Calculated properties

When Ba3MgS3Cl2 in #62 is calculated with r2SCAN+rVV10, the volume is 28.3 Å³/atom.